Calculations on Sn2AlSc2 in Immm, #71 with r²SCAN yield a principal EFG component Vzz at the Sc site of -1.79 ×10²¹ V/m², a quadrupole asymmetry parameter for scandium of 0.41, a Sc NQCC (absolute value) of 9.50 MHz, a highest NQR transition frequency for Sc of 2.00 MHz, a principal EFG component Vzz at the Al site of 2.22 ×10²¹ V/m² and a quadrupole asymmetry parameter for aluminum of 0.59. Calculations on Lu4N2S3 in C2/m with r²SCAN yield a DOS effective mass md* of the conduction band of 2.2 m₀, a CB effective density of states at room temperature of 8.3e+19 cm^-3, a spacing of the two lowest CBs of 1.10 eV, a hole effective mass of 0.70 m₀, a hole density-of-states effective mass of 1.1 m₀ and a hole effective density of states (Nv) at room temperature of 2.9e+19 cm^-3.